Calculated properties

OsLiO₃ [#167], Re(Os) defect, 1-in-8 replacement / PET-OMAD-S (machine-learned potential) / ΔE_sub: -2.35 eV